Computed values

Crystal; System; Functional; Remark; Result
amorphous InGaO_x (In/Ga = 1/5); O atom (neighbours Ga at 1.84 Å (which has 4 O), Ga at 1.90 Å (5 O), In at 2.15 Å (5 O)), quenched, defect-free, sample ID 8, 1 eV broadening applied, energy calibrant: measured ZnO peak; r2SCAN with half a core hole; "not checked against measurements; a learned potential made the glass"; "O K-edge XANES peak height (absolute cross section, peak 1 of 4) 1.07 Mb; O K-edge XAS intensity at the top of peak 2 of 4 (as a cross section) 0.77 Mb; O K-edge NEXAFS cross section at the 3rd of 4 maxima 0.96 Mb; O K-edge absorption cross section at the 4th of 4 peaks 0.66 Mb"
amorphous InGaZnO4 (cooled at 3 K/ps); "O atom (neighbours Ga at 1.77 Å (which has 4 O), Zn at 1.94 Å (4 O), In at 2.15 Å (5 O); 1.8 Å from the defect) at an O vacancy (charge +2; the missing O was bonded to 1 In, 1 Ga and 1 Zn; nearest metals Ga at 2.2 Å, In at 2.3 Å, Zn at 2.3 Å, Zn at 2.7 Å and Zn at 3.2 Å), 1 eV broadening, energy scale calibrated to ZnO's measured peak"; LAK with a full core hole on r2SCAN geometries; "not checked against measurements; a learned potential made the glass"; "O K-edge XANES peak height (absolute cross section, peak 1 of 4) 1.07 Mb; O K-edge XAS intensity at the top of peak 2 of 4 (as a cross section) 0.63 Mb; O K-edge NEXAFS cross section at the 3rd of 4 maxima 0.62 Mb; O K-edge absorption cross section at the 4th of 4 peaks 0.46 Mb"
amorphous In-Ga-Zn-O (In:Ga:Zn = 2:1:3); O atom (neighbours Ga at 1.85 Å (which has 4 O), Zn at 1.87 Å (4 O), In at 2.21 Å (5 O)), quenched, defect-free, sample ID 1, 1 eV broadening applied, energy calibrant: measured ZnO peak; LAK with a full core hole on r2SCAN geometries; "not checked against measurements; a learned potential made the glass"; "O K-edge XANES peak height (absolute cross section, peak 1 of 3) 0.76 Mb; O K-edge XAS intensity at the top of peak 2 of 3 (as a cross section) 0.87 Mb; O K-edge NEXAFS cross section at the 3rd of 3 maxima 0.63 Mb"
amorphous Ga-Zn oxide (Ga:Zn = 1:1); O atom (neighbours Ga at 1.84 Å (which has 4 O), Ga at 1.85 Å (4 O), Ga at 2.01 Å (5 O)), defect-free, quenched sample 2, 1 eV broadening, energy scale calibrated to ZnO's measured peak; LAK with a full core hole on r2SCAN geometries; "not checked against measurements; a learned potential made the glass"; absorption cross-section at the only O K-edge peak 1.38 Mb